DFT results

## pristine Mo(110), C atom (bonded to H and 2 C, and to 2 Mo of the surface; one of 4 alike) of intact adsorbed Ru(EtCp)2, adsorbed at an areal density of 0.89/nm²
PBEsol ΔSCF on r2SCAN+rVV10 geometries results
remark: not checked against measurements; partly dissociated, with a bond stretched by over 18%
core-level C 1s binding-energy shift (relative to C bonded to H, 2 C and Ru in gaseous Ru(EtCp)2, 1.43, 1.43 and 2.18 Å from its heavy neighbours, after adding the adsorbate-free surface's work function): -0.80 eV

## rutile O2Sn, Zn_Sn defect, charge -2, defect conc. 1E20 cm-3, w/o free-carrier scattering
HSE06 (partly with r2SCAN force constants) + T-matrix and Boltzmann transport results
remark: the same calculation in r2SCAN missed its lab check on dopants that give free carriers; the defect's scattering is probably a little low; the change in the bonds probably reaches beyond the atoms calculated
mean phonon-defect scattering rate from the force-constant change alone (1.5 THz): 0.75 ns⁻¹
mean phonon-defect scattering rate from the force-constant change alone (2 THz): 3.4 ns⁻¹
mean phonon-defect scattering rate from the force-constant change alone (3 THz): 66 ns⁻¹
mean phonon-defect scattering rate from the force-constant change alone (4 THz): 71 ns⁻¹
mean phonon-defect scattering rate from the force-constant change alone (6 THz): 87 ns⁻¹
mean phonon-defect scattering rate from the force-constant change alone (8 THz): 85 ns⁻¹